Computed values

Formula, Space group, Method, Result
Lu2Si2O7, Fd-3m, r2SCAN+rVV10, orientationally averaged effective hole mass (harmonic average) 1.338 mₑ
SrMg2H6, P-31m, PET-MAD-S 1.6 (machine-learned potential), elastic tensor component C44 26.18 GPa; isotropic Poisson ratio (VRH) 0.270; polycrystalline P-wave velocity 5.811 km/s; transverse acoustic velocity vT in polycrystalline form 3.262 km/s; ΘD (elastic) 460.1 K